Calculated properties

TiBiSc₂O₆ (R32, no. 155) by AM05+U => highest spin moment of any atom 0.370 μB
lutetium cobalt germanide (Lu$_3$Co$_6$Ge$_2$) (Im-3m) by PBE => theoretical band gap on the k-point mesh, which may exceed the true gap (0 if below 0.1 eV) 0.00 eV
hafnium osmium silicide (HfOsSi) (P-62m), [11-20] axis strained uniaxially by +2.4% by PBEsol => theoretical E$_g$ 0.00 eV
O'3-NaNiO2 (C2/m), -3.6% biaxial strain in the (001) plane by r2SCAN (remark: doubtful) => E$_{strain}$ 27.60 meV/atom